Calculations on Ag2Yb(101) surface (No. 139) (top layer Ag, then Yb) with DFT-r2SCAN yield an outer atoms move out from slab middle (Ag) of -0.25 Å.
With DFT-r2SCAN, we obtain for L10 PtNi(001) surface (top layer a half-occupied layer of Ni, then Pt) an outer atoms move out from slab middle (Ni) of -0.21 Å.